## gaseous dichlorobis(cyclopentadienyl)hafnium (HfCp2Cl2), Hf atom (bonded to 2 Cl and 10 C), isolated molecule
PBEsol ΔSCF on r²SCAN+rVV10 geometries results
remark: its lab check passed, but lacked some of these elements; its calibration, in a metal, may not carry over; less sure for a transition metal in a compound
vacuum-referenced Hf 4f7/2 core-level binding energy calibrated against one experimental peak: 21.95 eV

## gaseous HfCl3(NH2), name: amidotrichlorohafnium
ωB97M-V//ωB97X-D3(BJ) results
cation relaxation energy (E_relaxed − E_neutral geometry): -0.61 eV
energy of the optimised anion relative to the vertically formed anion: -0.68 eV

## elementary step *SiH → *H + *Si on Ru(0001)
r²SCAN+rVV10//rev-vdW-DF2 results
remark: the same calculation in rev-vdW-DF2 missed its lab check
reaction barrier measured from the adsorbed reactant: 0.11 eV

## elementary step Si2H6* + Cl* → SiH3SiH2* + HCl* on Cu(111)
harmonic transition-state theory on r²SCAN+rVV10//rev-vdW-DF2 results
remark: the same calculation in rev-vdW-DF2 missed its lab check on barriers; an adsorbate has partly split
lg(kf/s⁻¹) at 200 °C, site-normalised, unit coverages: 0.9
lg(kf/s⁻¹) at 300 °C, site-normalised, unit coverages: 3.0
lg(kf/s⁻¹) at 400 °C, site-normalised, unit coverages: 4.5

## gaseous GeHF, name: fluorogermylene
ωB97X-D3(BJ) results
stockholder (Hirshfeld) charge on Ge: 0.37 e
stockholder (Hirshfeld) charge on H: -0.11 e
stockholder (Hirshfeld) charge on F: -0.26 e

## Si-N bond breaking by F⁻ (aqueous, SiO_xN_y cluster model Si(OSiH3)(NH2)2-NHSiH3), 3 extra explicit H2O, [etchant] = 1 M, associative pathway
r²SCAN-D4/SMD//B3LYP-D4 results
remark: this method missed its lab check; the change with temperature is unreliable; ωB97M-V's Si-N barriers are far below those from measured etch rates
log10 k (Eyring, per bond, k in s⁻¹, 80 °C, 1 M etchant): 1.0

## ninth transition state in the aqueous cleavage of the Si-N bond of Si(NH2)2(OH)-N(SiH3)2 (a cluster model of silicon nitride) by water (helped by H3PO4), 3 further explicit waters, etchant at 1 mol/L, associative path; at this point: Si-N breaks
ωB97M-V/SMD//B3LYP-D4 results
Si-N Wiberg bond order (bond to the leaving group): 0.08
intrinsic atomic orbital (IAO) charge on the Si center: 1.81 e
IAO atomic charge on the departing N atom: -1.17 e

## MoP (P-6m2), free-standing 0.81 nm diameter [10-10] nanowire, 20 atoms per repeat, as Mo10P10, 300 K, current along the wire
PBEsol + non-self-consistent spin-orbit coupling on rescaled r²SCAN geometries results
remark: not checked against measurements; partly reconstructed from the ideal cut
ballistic conductance G with a rigid -0.2 eV shift of the Fermi level: 1.80 G₀
ballistic conductance G with a rigid -0.1 eV shift of the Fermi level: 1.43 G₀
ballistic conductance G with a rigid +0.1 eV shift of the Fermi level: 0.962 G₀
ballistic conductance G with a rigid +0.2 eV shift of the Fermi level: 1.52 G₀

## C15 Al2La
DFT-PBEsol results
remark: not checked against measurements
specific Sharvin conductance, (001) plane: 0.482 ×10¹⁵ S/m²
specific Sharvin conductance, (110) plane: 0.472 ×10¹⁵ S/m²
specific Sharvin conductance, (111) plane: 0.482 ×10¹⁵ S/m²
average Sharvin conductance per unit area over all plane orientations: 0.480 ×10¹⁵ S/m²

## 180° DW on (10-10) in wurtzite-type AlN, zigzag 180° wall with IDB* atomic structure, +5% biaxial strain ⊥ Ps
r²SCAN+rVV10 results
remark: not checked against measurements
domain wall energy: 196 mJ/m²
DW migration barrier (whole wall, one step): 298.5 mJ/m²
activationless field for motion of the whole domain wall at 0 K: 18 MV/cm
ΔP between the adjacent domains: 222.1 μC/cm2

## reaction TiCpCl3* + SiI3* → TiCpCl2* + SiClI3* on Si-terminated C54-TiSi2(111)
harmonic transition-state theory on rev-vdW-DF2 results
remark: this method missed its lab check on barriers; DFT didn't follow the whole path; further bonds break past the saddle
lg(kf/s⁻¹) at 200 °C, site-normalised, unit coverages: 3.3
lg(kf/s⁻¹) at 300 °C, site-normalised, unit coverages: 4.7
lg(kf/s⁻¹) at 400 °C, site-normalised, unit coverages: 5.7
log10 of the site-normalized backward rate constant in s⁻¹ at unit coverages, 300 °C: 11.3

## amorphous Al2O3 with 7.2 OH per nm², reaction [C4H12NSi]* + Mo(CO)6 → [C4H12NSi]Mo(CO)5* + CO at a full inhibitor layer of bis(dimethylamino)dimethylsilane (bound by SiMe2(NMe2)2 + H* → SiC4H12N* + C2H7N; 1.8 per nm²), 1.11 nm² cell, gas at 10 Pa
transition-state theory on HSE06-D3(BJ)//r²SCAN+rVV10 results
remark: not checked against measurements; an unconfirmed saddle; one patch of a glass that a learned potential made; the slab has a lower form; with estimated vibrations
log10 of the rate constant from the adsorbed state in s⁻¹ at 250 °C: -7.0

## 4H-silicon carbide, vacancy on the C sublattice neighboring substitutional B on the Si site, 4H polytype, charge 0, spin 1/2, on the hexagonal site of C and the quasi-cubic site of Si, about Cs symmetry, nucleus: C with 4 Si at 1.87 to 1.88 Å, 1.88 Å from the atom with the most spin
DFT-HSE06 results
smallest-magnitude principal value of the ¹³C hyperfine tensor: 10.2 MHz
middle principal component of the carbon-13 HFC tensor (ordered by magnitude): 10.6 MHz
¹³C hyperfine principal value Azz (largest in magnitude): 21.2 MHz
core polarisation term of the ¹³C isotropic HFCC: -2.86 MHz

## gaseous IrCl
ωB97M-V//PBE0-D3(BJ) results
remark: spin-orbit coupling is treated only roughly
spin-state splitting EBS-singlet − E_triplet: 34.3 kJ/mol

## cubic iridium (Fm-3m, No. 225), migration of a substitutional In impurity atom into a neighboring V_Ir, d = 2.72 Å, Δ(x, y, z) = (0, 0.5, 0.5) in fractional coordinates
r²SCAN + a wind-force scattering model results
remark: this method missed its lab check; its sign is often wrong in transition metals
wind effective charge–resistivity product K for current along the hop direction (negative if the atom is pushed with the electrons): 46 uOhm cm

## amorphous mixed oxide of indium, gallium and zinc in the atomic proportions 10:1:1, In atom (bonded to 6 O; 3.65 Å from the defect) at interstitial H (charge -1; as H on metal; nearest metals In at 1.8 Å, In at 2.1 Å, Ga at 2.9 Å, In at 3.6 Å and In at 3.7 Å)
DFT-r2SCAN results
remark: such values missed their lab check, which had only other elements; a learned potential made the glass; usually not the lowest form at this charge; the sign means little, as η is near 1
QCC C_Q for In-115: 72 MHz
quadrupolar asymmetry parameter ηQ: 0.96